Formula & Space group & Functional & Result \\
\hline
Rb2K3NpS6 & C2/m & r2SCAN+rVV10 & centroid of the occupied Np 5f PDOS (E_VBM = 0) -1.17 eV; number of electrons in occupied 3p states per S atom 4.7; centroid of the occupied S 3p PDOS (E_VBM = 0) -1.36 eV \\
CuTiPSe5 & P-1 & r2SCAN+rVV10 & centroid of the occupied Se 4p PDOS (E_VBM = 0) -3.12 eV \\
TlCoTiS3 & P21/m & r²SCAN & centroid of the occupied Ti 3d PDOS (E_VBM = 0) -3.05 eV; number of electrons in occupied 3p states per S atom 4.7; centroid of the occupied S 3p PDOS (E_VBM = 0) -3.67 eV \\
La2Te3 & R-3c & r2SCAN+rVV10 & centroid of the occupied Te 5p PDOS (E_VBM = 0) -1.29 eV \\
AgGaSnSe4 & I-4 & r2SCAN+rVV10 & centroid of the occupied Sn 5s PDOS (E_VBM = 0) -7.91 eV; number of electrons in occupied 5p states per Sn atom 2.0; number of electrons in occupied 4p states per Se atom 4.5; centroid of the occupied Se 4p PDOS (E_VBM = 0) -2.44 eV \\
SrYAgTe3 & P21/m & r2SCAN+rVV10 & centroid of the occupied Te 5p PDOS (E_VBM = 0) -2.28 eV \\
Cs2GeS3 & C2/m & r2SCAN+rVV10 & centroid of the occupied S 3p PDOS (E_VBM = 0) -1.37 eV \\
Cs2CuNbS4 & Fddd & r2SCAN+rVV10 & centroid of the occupied S 3p PDOS (E_VBM = 0) -2.35 eV \\
Tl3Pr3HfS8 & R-3m & r2SCAN+rVV10 & centroid of the occupied S 3p PDOS (E_VBM = 0) -2.45 eV \\
C18H48Si4Sn & R3 & r2SCAN+rVV10 & centroid of the occupied C 2p PDOS (E_VBM = 0) -4.20 eV; number of electrons in occupied 1s states per H atom 0.6; centroid of the occupied H 1s PDOS (E_VBM = 0) -4.43 eV \\
BaLaCuS3 & Pnma & r²SCAN & centroid of the occupied Cu 3d PDOS (E_VBM = 0) -1.57 eV; number of electrons in occupied 3p states per S atom 5.0; centroid of the occupied S 3p PDOS (E_VBM = 0) -2.44 eV \\
Ba2Cu2ZrSe5 & C2/m & r2SCAN+rVV10 & centroid of the occupied Se 4p PDOS (E_VBM = 0) -3.19 eV \\
SrSnTe2 & P4/mmm & r2SCAN+rVV10 & centroid of the occupied Te 5p PDOS (E_VBM = 0) -2.33 eV \\
Cs3NpCl6 & C2/m & r2SCAN+U & centroid of the occupied Cl 3p PDOS (E_VBM = 0) -3.07 eV \\
C7H8Br2Pd & Pnma & r2SCAN+rVV10 & centroid of the occupied Br 4p PDOS (E_VBM = 0) -1.09 eV \\
Al3Te3I & Pnma & r2SCAN+rVV10 & centroid of the occupied I 5p PDOS (E_VBM = 0) -1.85 eV \\